At the r2SCAN+rVV10 level, Mg₃SiPN₅ (space group P2₁, no. 4) shows a V/N of 10.7 A^3/atom.

At the r2SCAN level, TiCu₃Si₃ (space group Pmn2₁, no. 31) shows a V/N of 13.4 A^3/atom.

At the r2SCAN+U level, NiIn₂GeO₆ (space group P1, no. 1) shows a formation enthalpy of -1.76 eV atom⁻¹.

As measured, CaF2 (Fm-3m) has a Young's modulus of 110 GPa. As measured, CaF2 (fluorite, Fm-3m) has a shear modulus of 42.58 GPa (298 K, Hill average of single-crystal constants, pulse ultrasonic). At the r2SCAN level, CaF₂ (space group I4₁/amd, no. 141) shows a shear modulus of 11 GPa and an E of 31 GPa.